First-principles data

We ran MACE-MPA-0 (machine-learned potential) on CaAg₂GaS₄ (#121) and found that its wavenumber of the lowest-lying optical phonon at the Brillouin zone centre (negative if imaginary) is 27.32 cm⁻¹.
We ran PBEsol on HfZrSi (#194) and found that its wavenumber of the lowest-lying optical phonon at the Brillouin zone centre (negative if imaginary) is 87.53 cm⁻¹, its phonon-limited in-plane resistivity ρab at 300 K is 51.63 micro-ohm cm, its 300 K lattice-scattering resistivity along c is 16.46 micro-ohm cm, its λ is 0.216 and its electron MFP at 300 K is 9.444 nm.